DFT results

r²SCAN gives Ba3Ag4Au4 [Immm] a total magnetic moment per atom of 0.00 Bohr magnetons per atom.